Simulation summary

| formula | space group | case | method | remark | result |
|---|---|---|---|---|---|
| Ga2AlBN4 | P-42m, No. 111 | (001)-plane biaxial strain: +0.75% | DFT (PBEsol) | - | energy relative to the unstrained structure 1.095 meV per atom; average in-plane stress (tensile positive) 2.542 GPa |
| In3Ga2As5 | R3m, No. 160 | (0001)-plane biaxial strain: -1.5% | N12 | - | energy relative to the unstrained structure 5.028 meV per atom; average in-plane stress (tensile positive) -2.007 GPa |
| B2 CoGa | Pm-3m | +2% uniaxial strain along [001] | PET-OMAD-S (machine-learned potential) | - | energy relative to the unstrained structure 0.640 meV per atom; uniaxial stress (+ tensile, − compressive) 0.660 GPa |
| aluminium antimonide | F-43m, No. 216 | (110)-plane biaxial strain: +0.75% | r2SCAN meta-GGA | - | energy relative to the unstrained structure 1.204 meV per atom; average in-plane stress (tensile positive) 0.867 GPa |
| Hg2Zn3Se4Te | R3m, No. 160 | (0001)-plane biaxial strain: -1% | Stillinger-Weber (force field) | - | energy relative to the unstrained structure 2.050 meV per atom; average in-plane stress (tensile positive) -1.280 GPa |
| Rb2LiBi | Cmcm, No. 63 | +2% biaxial strain in (001), no Poisson relaxation | vdW-DF-C09 | - | energy relative to the unstrained structure 3.355 meV per atom; average in-plane stress (tensile positive) 0.642 GPa |
| cristobalite-type aluminium orthophosphate | I-4, No. 82 | +2.25% [100] uniaxial strain, lateral dimensions fixed | GAM | - | energy relative to the unstrained structure 1.128 meV per atom; uniaxial stress (+ tensile, − compressive) 1.663 GPa |
| BeCu2BrCl3 | Cm, No. 8 | (010)-plane biaxial strain: -0.8% | GFN1-xTB (tight binding) | - | energy relative to the unstrained structure 0.446 meV per atom; average in-plane stress (tensile positive) -0.401 GPa |
| Te2Se | R3m, No. 160 | (0001)-plane biaxial strain: -1.2% | r²SCAN+D3(BJ) | - | energy relative to the unstrained structure 2.314 meV per atom; average in-plane stress (tensile positive) -0.995 GPa |
| LuSb2O4Cl | P4/mmm | +0.8% biaxial strain in the (100) plane | r2SCAN meta-GGA | - | energy relative to the unstrained structure 0.778 meV per atom; average in-plane stress (tensile positive) 1.004 GPa |
| Ba2MgF6 | I4/mmm, No. 139 | +1.5% biaxial strain in (001), no Poisson relaxation | DFT (PBEsol) | - | energy relative to the unstrained structure 3.209 meV per atom; average in-plane stress (tensile positive) 2.251 GPa |
| Sc2GaN3 | Immm, No. 71 | (001)-plane biaxial strain: -1.2% | CHGNet 0.3.0 (machine-learned potential) | - | energy relative to the unstrained structure 2.626 meV per atom; average in-plane stress (tensile positive) -3.277 GPa |
| Al2B3N5 | I-4m2 | +2% biaxial strain in the (100) plane, other dimensions held | r2SCAN meta-GGA | - | energy relative to the unstrained structure 13.87 meV per atom; average in-plane stress (tensile positive) 14.67 GPa |
| CaSc2ZrO6 | R3, No. 146 | +2.4% [11-20]/[0001] shear strain | r2SCAN meta-GGA | - | energy relative to the unstrained structure 1.678 meV per atom; shear component of the stress tensor 1.791 GPa |
| RhGaS | Pmn21, No. 31 | -1% [010] uniaxial strain | rMS-RPBEl | - | energy relative to the unstrained structure 1.147 meV per atom; uniaxial stress (+ tensile, − compressive) -2.097 GPa |
| Au3Ag2 | C2/m, No. 12 | (001)-plane biaxial strain: +2.4% | r²SCAN+rVV10 | doubtful | energy relative to the unstrained structure 6.397 meV per atom |